Calculations on gaseous BH(tBu)2 (name: bis(tert-butyl)borane) with binary-encounter-Bethe (BEB) theory on G0W0 levels//ωB97X-D3(BJ) (remark: not checked against measurements) yield a total electron-impact ionization cross section Q_ion(10 eV) of 0.00971 Å², a total electron-impact ionization cross section Q_ion(12 eV) of 0.502 Å², a total electron-impact ionization cross section Q_ion(15 eV) of 3.03 Å², a total electron-impact ionization cross section Q_ion(20 eV) of 9.19 Å², a total electron-impact ionization cross section Q_ion(30 eV) of 18.1 Å² and a total electron-impact ionization cross section Q_ion(50 eV) of 25.0 Å². With binary-encounter-Bethe (BEB) theory on G0W0 levels//ωB97X-D3(BJ), we obtain for gaseous InCp3 (name: tris(cyclopentadienyl)indium) (remark: not checked against measurements) a total electron-impact ionization cross section Q_ion(10 eV) of 1.83 Å², a total electron-impact ionization cross section Q_ion(12 eV) of 4.17 Å², a total electron-impact ionization cross section Q_ion(15 eV) of 8.93 Å², a total electron-impact ionization cross section Q_ion(20 eV) of 17.6 Å², a total electron-impact ionization cross section Q_ion(30 eV) of 30.1 Å² and a total electron-impact ionization cross section Q_ion(50 eV) of 40.1 Å². Calculations on gaseous Co(OMe)2 (name: dimethoxocobalt) with binary-encounter-Bethe (BEB) theory on G0W0 levels//ωB97X-D3(BJ) (remark: not checked against measurements) yield a total electron-impact ionization cross section Q_ion(10 eV) of 0.0396 Å², a total electron-impact ionization cross section Q_ion(12 eV) of 0.626 Å², a total electron-impact ionization cross section Q_ion(15 eV) of 1.77 Å², a total electron-impact ionization cross section Q_ion(20 eV) of 4.43 Å², a total electron-impact ionization cross section Q_ion(30 eV) of 8.39 Å² and a total electron-impact ionization cross section Q_ion(50 eV) of 12.1 Å². Calculations on gaseous CuCl(PH3) (name: chloro(phosphine)copper) with binary-encounter-Bethe (BEB) theory on G0W0 levels//ωB97X-D3(BJ) (remark: not checked against measurements) yield a total electron-impact ionization cross section Q_ion(10 eV) of 0.118 Å², a total electron-impact ionization cross section Q_ion(12 eV) of 0.771 Å², a total electron-impact ionization cross section Q_ion(15 eV) of 1.97 Å², a total electron-impact ionization cross section Q_ion(20 eV) of 4.18 Å², a total electron-impact ionization cross section Q_ion(30 eV) of 7.46 Å² and a total electron-impact ionization cross section Q_ion(50 eV) of 10.4 Å². Calculations on gaseous HfCpH3 (name: (cyclopentadienyl)trihydridohafnium) with binary-encounter-Bethe (BEB) theory on G0W0 levels//ωB97X-D3(BJ) (remark: not checked against measurements) yield a total electron-impact ionization cross section Q_ion(10 eV) of 0.0290 Å², a total electron-impact ionization cross section Q_ion(12 eV) of 1.39 Å², a total electron-impact ionization cross section Q_ion(15 eV) of 3.77 Å², a total electron-impact ionization cross section Q_ion(20 eV) of 7.86 Å², a total electron-impact ionization cross section Q_ion(30 eV) of 13.3 Å² and a total electron-impact ionization cross section Q_ion(50 eV) of 17.2 Å². With binary-encounter-Bethe (BEB) theory on G0W0 levels//ωB97X-D3(BJ), we obtain for gaseous SiCl(SH) (name: chloro(sulfanyl)silicon) (remark: not checked against measurements) a total electron-impact ionization cross section Q_ion(10 eV) of 0.0882 Å², a total electron-impact ionization cross section Q_ion(12 eV) of 0.711 Å², a total electron-impact ionization cross section Q_ion(15 eV) of 2.41 Å², a total electron-impact ionization cross section Q_ion(20 eV) of 5.30 Å², a total electron-impact ionization cross section Q_ion(30 eV) of 8.83 Å² and a total electron-impact ionization cross section Q_ion(50 eV) of 11.1 Å². Calculations on gaseous HfF3(NMe2) (name: (dimethylamido)trifluorohafnium) with binary-encounter-Bethe (BEB) theory on G0W0 levels//ωB97X-D3(BJ) (remark: not checked against measurements) yield a total electron-impact ionization cross section Q_ion(10 eV) of 0.0810 Å², a total electron-impact ionization cross section Q_ion(12 eV) of 0.348 Å², a total electron-impact ionization cross section Q_ion(15 eV) of 1.03 Å², a total electron-impact ionization cross section Q_ion(20 eV) of 3.99 Å², a total electron-impact ionization cross section Q_ion(30 eV) of 8.80 Å² and a total electron-impact ionization cross section Q_ion(50 eV) of 13.3 Å². Calculations on gaseous InMe3(NMe3) (name: trimethyl(trimethylamine)indium) with binary-encounter-Bethe (BEB) theory on G0W0 levels//ωB97X-D3(BJ) (remark: not checked against measurements) yield a total electron-impact ionization cross section Q_ion(10 eV) of 0.546 Å², a total electron-impact ionization cross section Q_ion(12 eV) of 1.52 Å², a total electron-impact ionization cross section Q_ion(15 eV) of 4.16 Å², a total electron-impact ionization cross section Q_ion(20 eV) of 9.90 Å², a total electron-impact ionization cross section Q_ion(30 eV) of 18.3 Å² and a total electron-impact ionization cross section Q_ion(50 eV) of 25.2 Å². With binary-encounter-Bethe (BEB) theory on G0W0 levels//ωB97X-D3(BJ), we obtain for gaseous Ir(hfac)(CO) (name: carbonyl(hexafluoroacetylacetonato)iridium) (remark: not checked against measurements) a total electron-impact ionization cross section Q_ion(10 eV) of 0.497 Å², a total electron-impact ionization cross section Q_ion(12 eV) of 1.57 Å², a total electron-impact ionization cross section Q_ion(15 eV) of 3.32 Å², a total electron-impact ionization cross section Q_ion(20 eV) of 7.48 Å², a total electron-impact ionization cross section Q_ion(30 eV) of 15.6 Å² and a total electron-impact ionization cross section Q_ion(50 eV) of 23.8 Å². Calculations on gaseous Co(OAc)3 (name: tris(acetato)cobalt) with binary-encounter-Bethe (BEB) theory on Hartree-Fock orbitals with an ωB97M-V threshold (remark: not checked against measurements; its ionization threshold is unsure) yield a total electron-impact ionization cross section Q_ion(10 eV) of 0.0191 Å², a total electron-impact ionization cross section Q_ion(12 eV) of 0.111 Å², a total electron-impact ionization cross section Q_ion(15 eV) of 0.893 Å², a total electron-impact ionization cross section Q_ion(20 eV) of 4.51 Å², a total electron-impact ionization cross section Q_ion(30 eV) of 11.6 Å² and a total electron-impact ionization cross section Q_ion(50 eV) of 18.8 Å². With binary-encounter-Bethe (BEB) theory on G0W0 levels//ωB97X-D3(BJ), we obtain for gaseous Rh(CO)(PF3) (name: carbonyl(trifluorophosphine)rhodium) (remark: not checked against measurements) a total electron-impact ionization cross section Q_ion(10 eV) of 0.487 Å², a total electron-impact ionization cross section Q_ion(12 eV) of 1.41 Å², a total electron-impact ionization cross section Q_ion(15 eV) of 2.72 Å², a total electron-impact ionization cross section Q_ion(20 eV) of 5.37 Å², a total electron-impact ionization cross section Q_ion(30 eV) of 9.92 Å² and a total electron-impact ionization cross section Q_ion(50 eV) of 14.1 Å². With binary-encounter-Bethe (BEB) theory on G0W0 levels//ωB97X-D3(BJ), we obtain for gaseous RuCl(NH2) (name: amidochlororuthenium) (remark: not checked against measurements) a total electron-impact ionization cross section Q_ion(10 eV) of 0.142 Å², a total electron-impact ionization cross section Q_ion(12 eV) of 0.920 Å², a total electron-impact ionization cross section Q_ion(15 eV) of 2.83 Å², a total electron-impact ionization cross section Q_ion(20 eV) of 5.71 Å², a total electron-impact ionization cross section Q_ion(30 eV) of 9.35 Å² and a total electron-impact ionization cross section Q_ion(50 eV) of 12.1 Å². Calculations on gaseous Si(O)Me (name: methyloxosilicon) with binary-encounter-Bethe (BEB) theory on G0W0 levels//ωB97X-D3(BJ) (remark: not checked against measurements) yield a total electron-impact ionization cross section Q_ion(10 eV) of 0.0667 Å², a total electron-impact ionization cross section Q_ion(12 eV) of 0.319 Å², a total electron-impact ionization cross section Q_ion(15 eV) of 1.14 Å², a total electron-impact ionization cross section Q_ion(20 eV) of 2.98 Å², a total electron-impact ionization cross section Q_ion(30 eV) of 5.52 Å² and a total electron-impact ionization cross section Q_ion(50 eV) of 7.59 Å². With binary-encounter-Bethe (BEB) theory on G0W0 levels//ωB97X-D3(BJ), we obtain for gaseous As(NH2)(OtBu)2 (name: aminobis(tert-butoxy)arsine) (remark: not checked against measurements) a total electron-impact ionization cross section Q_ion(10 eV) of 0.141 Å², a total electron-impact ionization cross section Q_ion(12 eV) of 1.05 Å², a total electron-impact ionization cross section Q_ion(15 eV) of 4.17 Å², a total electron-impact ionization cross section Q_ion(20 eV) of 11.6 Å², a total electron-impact ionization cross section Q_ion(30 eV) of 22.5 Å² and a total electron-impact ionization cross section Q_ion(50 eV) of 31.6 Å². Calculations on gaseous PH2(hmds) (name: (bis(trimethylsilyl)amino)phosphine) with binary-encounter-Bethe (BEB) theory on G0W0 levels//ωB97X-D3(BJ) (remark: not checked against measurements) yield a total electron-impact ionization cross section Q_ion(10 eV) of 0.279 Å², a total electron-impact ionization cross section Q_ion(12 eV) of 1.43 Å², a total electron-impact ionization cross section Q_ion(15 eV) of 4.89 Å², a total electron-impact ionization cross section Q_ion(20 eV) of 12.9 Å², a total electron-impact ionization cross section Q_ion(30 eV) of 23.8 Å² and a total electron-impact ionization cross section Q_ion(50 eV) of 31.8 Å². Calculations on gaseous AlCl2(iPr-amd) (name: dichloro(N,N'-diisopropylacetamidinato)aluminium) with binary-encounter-Bethe (BEB) theory on Hartree-Fock orbitals with an ωB97M-V threshold (remark: not checked against measurements) yield a total electron-impact ionization cross section Q_ion(10 eV) of 0.256 Å², a total electron-impact ionization cross section Q_ion(12 eV) of 0.679 Å², a total electron-impact ionization cross section Q_ion(15 eV) of 3.20 Å², a total electron-impact ionization cross section Q_ion(20 eV) of 10.1 Å², a total electron-impact ionization cross section Q_ion(30 eV) of 20.5 Å² and a total electron-impact ionization cross section Q_ion(50 eV) of 29.5 Å². Calculations on gaseous GaEt3 (name: triethylgallium (TEGa)) with binary-encounter-Bethe (BEB) theory on G0W0 levels//ωB97X-D3(BJ) (remark: not checked against measurements) yield a total electron-impact ionization cross section Q_ion(10 eV) of 0.264 Å², a total electron-impact ionization cross section Q_ion(12 eV) of 0.871 Å², a total electron-impact ionization cross section Q_ion(15 eV) of 3.16 Å², a total electron-impact ionization cross section Q_ion(20 eV) of 8.30 Å², a total electron-impact ionization cross section Q_ion(30 eV) of 15.4 Å² and a total electron-impact ionization cross section Q_ion(50 eV) of 20.9 Å². With binary-encounter-Bethe (BEB) theory on G0W0 levels//ωB97X-D3(BJ), we obtain for gaseous BHCl (name: chlorohydridoboron) (remark: not checked against measurements) a total electron-impact ionization cross section Q_ion(10 eV) of 0.114 Å², a total electron-impact ionization cross section Q_ion(12 eV) of 0.319 Å², a total electron-impact ionization cross section Q_ion(15 eV) of 0.877 Å², a total electron-impact ionization cross section Q_ion(20 eV) of 2.29 Å², a total electron-impact ionization cross section Q_ion(30 eV) of 4.19 Å² and a total electron-impact ionization cross section Q_ion(50 eV) of 5.60 Å². With binary-encounter-Bethe (BEB) theory on G0W0 levels//ωB97X-D3(BJ), we obtain for gaseous SnMe3(NHMe) (name: trimethyl(methylamido)tin) (remark: not checked against measurements) a total electron-impact ionization cross section Q_ion(10 eV) of 0.264 Å², a total electron-impact ionization cross section Q_ion(12 eV) of 1.15 Å², a total electron-impact ionization cross section Q_ion(15 eV) of 3.16 Å², a total electron-impact ionization cross section Q_ion(20 eV) of 7.94 Å², a total electron-impact ionization cross section Q_ion(30 eV) of 14.4 Å² and a total electron-impact ionization cross section Q_ion(50 eV) of 19.2 Å². With binary-encounter-Bethe (BEB) theory on G0W0 levels//ωB97X-D3(BJ), we obtain for gaseous WFCl3 (name: trichlorofluorotungsten) (remark: not checked against measurements) a total electron-impact ionization cross section Q_ion(10 eV) of 0.209 Å², a total electron-impact ionization cross section Q_ion(12 eV) of 0.505 Å², a total electron-impact ionization cross section Q_ion(15 eV) of 2.16 Å², a total electron-impact ionization cross section Q_ion(20 eV) of 5.98 Å², a total electron-impact ionization cross section Q_ion(30 eV) of 11.1 Å² and a total electron-impact ionization cross section Q_ion(50 eV) of 15.1 Å². Calculations on gaseous OPh (name: phenoxyl radical) with binary-encounter-Bethe (BEB) theory on G0W0 levels//ωB97X-D3(BJ) (remark: not checked against measurements) yield a total electron-impact ionization cross section Q_ion(10 eV) of 0.102 Å², a total electron-impact ionization cross section Q_ion(12 eV) of 0.688 Å², a total electron-impact ionization cross section Q_ion(15 eV) of 1.98 Å², a total electron-impact ionization cross section Q_ion(20 eV) of 4.92 Å², a total electron-impact ionization cross section Q_ion(30 eV) of 9.56 Å² and a total electron-impact ionization cross section Q_ion(50 eV) of 13.6 Å². Calculations on gaseous NiCl2(NMe3) (name: dichloro(trimethylamine)nickel) with binary-encounter-Bethe (BEB) theory on Hartree-Fock orbitals with an ωB97M-V threshold (remark: not checked against measurements; its ionization threshold is unsure) yield a total electron-impact ionization cross section Q_ion(10 eV) of 0.0105 Å² and a total electron-impact ionization cross section Q_ion(12 eV) of 0.311 Å². Calculations on gaseous FeCpCl (name: chloro(cyclopentadienyl)iron) with binary-encounter-Bethe (BEB) theory on G0W0 levels//ωB97X-D3(BJ) (remark: not checked against measurements) yield a total electron-impact ionization cross section Q_ion(10 eV) of 0.229 Å², a total electron-impact ionization cross section Q_ion(12 eV) of 1.06 Å², a total electron-impact ionization cross section Q_ion(15 eV) of 3.11 Å², a total electron-impact ionization cross section Q_ion(20 eV) of 6.89 Å², a total electron-impact ionization cross section Q_ion(30 eV) of 12.4 Å² and a total electron-impact ionization cross section Q_ion(50 eV) of 17.1 Å². With binary-encounter-Bethe (BEB) theory on G0W0 levels//ωB97X-D3(BJ), we obtain for gaseous GeH2 (name: germylene) (remark: not checked against measurements) a total electron-impact ionization cross section Q_ion(10 eV) of 0.126 Å², a total electron-impact ionization cross section Q_ion(12 eV) of 0.666 Å², a total electron-impact ionization cross section Q_ion(15 eV) of 1.70 Å², a total electron-impact ionization cross section Q_ion(20 eV) of 3.03 Å², a total electron-impact ionization cross section Q_ion(30 eV) of 4.52 Å² and a total electron-impact ionization cross section Q_ion(50 eV) of 5.17 Å².